1. 2H-AlN, Ge_Al-Ca_Al, charge -1, spin 1/2, about C1 symmetry, nucleus: N with 3 Al at 1.86 to 1.87 Å and 1 Ge at 1.97 Å, 1.97 Å from the atom with the most spin: PBEsol on HSE06 geometries (remark: this charge is never the stable one) ¹⁴N isotropic hyperfine coupling constant 64.5 MHz, axial part b of the ¹⁴N hyperfine interaction (A∥ = a_iso + 2b) 6.15 MHz, ¹⁴N NQCC 1.37 MHz, spin density integrated over the atom's Voronoi cell 0.140 electrons
2. hexagonal GaN, Ir_i center, charge +2, spin 1/2, about Cs symmetry, nucleus: N with 1 Ir at 1.74 Å and 2 Ga at 1.90 to 2.12 Å, 1.74 Å from the atom with the most spin: DD-PBE0 on HSE06 geometries (remark: this charge is never the stable one) ¹⁴N isotropic hyperfine coupling constant 9.84 MHz, axial part b of the ¹⁴N hyperfine interaction (A∥ = a_iso + 2b) 16.4 MHz, spin density integrated over the atom's Voronoi cell 0.307 electrons